Simulation summary

L12 Pd₃Sn (space group #221), aluminum substituting for palladium, 1 out of 24 / HSE (remark: doubtful: it includes the strain energy of another functional's geometry) / substitution energy E_sub: -0.5 eV
Hf₆GaP₂ (space group #189), (101̄0) surface, 12.3-Å-thick slab / GGA-PBEsol / E_surf: 2.0 J/m²
Zr5NbC6 (space group C2/m), N substituting for C (site 2 of 2), 1 in 18 / r²SCAN / substitution energy E_sub: -1.9 eV
Au₂Cu₂Sn (space group #107), neutral copper vacancy (9-fold site), supercell size: 25 atoms / HSE / density of electronic states g(E) within roughly 0.4 eV on either side of the Fermi level: 0.247 states/eV per atom
Ti5Rh4Pd (space group P4/mmm), (110) surface, 8.2 Å film / r²SCAN / ⟨dNN⟩: 2.571 Å / height difference between the highest and lowest nuclei in the film: 6.927 Å / minimum distance between any two atoms: 2.468 Å
PdPt₃S₈ (space group #12) / GGA-PBEsol / density of electronic states g(E) within roughly 0.4 eV on either side of the Fermi level: 0.587 states/eV per atom
Rb₂KOCl (space group #63), (110) surface, 7.9-Å-thick slab / HSE / VBM depth below vacuum: 2.5 eV
VMoS₃Se (space group #8) / HSE06+D3(BJ) / computed bandgap energy: 0.0 eV
IrSnTe4 (space group C2/m), (010) surface, 4.1 Å film / optB88-vdW / workfunction: 4.4 eV
BiSb₅SeTe₈ (space group #8), freestanding sheet, number of layers: 1 / HSE06+D3 / ⟨dNN⟩: 2.957 Å / z_max − z_min of the atomic positions: 7.459 Å / lattice constant a: 4.231 Å / unit cell dimension b: 22.04 Å
In₄Se₃S (space group #10), freestanding sheet, N = 2 layers / HSE12s / computed min. direct gap: 2.000 eV / orientationally averaged effective hole mass (harmonic average): 5.339 m₀
ScZr₂N₃, (101̄0)-oriented film, ~11 Å thick ({211} of the parent cubic lattice) / HSE / density of electronic states g(E) within roughly 0.2 eV on either side of the Fermi level: 0.261 states/eV per atom